Calculated properties

Ga4Sb3As (I-42m) by r2SCAN+rVV10 → κ$_L$ along a at 300 K (BTE, r2SCAN) 22.94 W/m·K, lattice thermal cond. κ$_{latt}$ ∥ b (T = 300 K, r2SCAN, Boltzmann eq.) 22.94 W/m·K, c-axis lattice thermal conductivity at 300 K from the Boltzmann transport equation with r2SCAN 19.94 W/m·K, MFP below which phonons contribute 50% of κ$_{lat}$ at 300 K (r²SCAN, BTE) 255.9 nm, r2SCAN-BTE orientationally averaged lattice thermal conductivity at 300 K in the isotopically pure limit 22.28 W/m·K, four-phonon scattering rate of heat-carrying phonons normalized to their total rate at 300 K (Boltzmann equation, r2SCAN functional) 12.0 % [experiment: GaAs0.25Sb0.75 (alloy, F-43m): thermal conductivity = 0.058 W/(cm K) (ceramic, 300 K, total, hot pressed)]
Cu$_2$GaO$_5$B (P2$_1$/c) by r2SCAN+U → net magnetic moment μ 0.00 μ_B/atom
ottemannite tin sesquisulfide, temperature: 600, carriers: holes, doping: 19 by DFT (r2SCAN) → hole mobility μ$_h$ at 600 K along the second-highest-mobility axis (AMSET) 8 cm²/Vs, relative contribution of polar optical phonons to hole scattering in the pure crystal at 600 K 90 %, hole POP scattering rate at 600 K (undoped crystal) 280.6 per ps, hole mobility at p = 10¹⁹ cm⁻³ and 600 K (AMSET) 6 cm²/Vs, AMSET electrical conductivity at 600 K for a hole concentration of 10¹⁹ cm⁻³ 10 S/cm, doping-optimised p-type AMSET power factor along the most favourable axis at 600 K 9.2 μW/(cm K²)
Tl3Ga5Te8 (P422) by DFT (r2SCAN) → V/N 31.0 Å3/atom
ZnPd$_3$ (P4/mmm) by DFT (r2SCAN) → ΔH$_f$ -0.35 eV per atom
Zn$_3$Ni$_2$Ti$_3$ (R$\bar{3}$m), spin-orbit: if heavy by linear response in r2SCAN → total EPC strength 0.30
Sr2La2Cr3MoO12 (C2/m) by DFT (r2SCAN) → V/N 11.8 Å3/atom
NiAs2O6 (P-31m) by Boltzmann equation in the hybrid HSE06 (remark: without scattering by spins) → κ$_{ph}$ anisotropy ratio (max/min, 300 K, HSE06-BTE) 1.92, HSE06 Boltzmann-transport lattice thermal conductivity κ$_l$ along the poorest-conducting direction at 300 K 13.17 W/m·K, κ$_l$,avg (HSE06, T = 300 K) 21.26 W/m·K